PBEsol ΔSCF on r2SCAN+rVV10 geometries gives a surface In atom (bonded to 5 O, and to O of the adsorbate; 1.2 Å below the adsorbate-free surface's top heavy atom) beside the adsorbed product of the step O-ZrCl3* + H2O → O-ZrCl2(OH)* + HCl (earlier: ZrCl4 binds at O-H and loses Cl as HCl) on non-crystalline InGaZnO₄ carrying 6.9 OH per nm² of surface (0.86 nm⁻² coverage) (remark: its lab check passed, but had no case like this; one small patch, and a learned potential made the glass; the surface is metastable, as it has a lower form; the product may have lower forms) a ΔBE(In 3d5/2) vs. the substrate peak of 0.21 eV.